DFT results

HSE06 gives an As dangling bond (backed by one As, one Ga and one In) near the interface of Al2O3 on As-terminated In0.5Ga0.5As(001) (1.4 Å into the In0.5Ga0.5As from interface 2, the lower As-terminated (001) face of In0.5Ga0.5As against Al2O3, total charge -1, reaction: As-H + H in a bond of the channel → bare As + H2) (remark: one path at one site in one model; the bonds that change differ from those named; not checked against measurements) an energy of the initial state relative to the neutral dangling bond alone, H2 in the gas and an electron at the conduction edge of In0.5Ga0.5As of -0.35 eV, an energy of the transition state relative to the neutral dangling bond alone, H2 in the gas and an electron at the conduction edge of In0.5Ga0.5As of 1.01 eV and an energy of the final state relative to the neutral dangling bond alone, H2 in the gas and an electron at the conduction edge of In0.5Ga0.5As of -0.26 eV.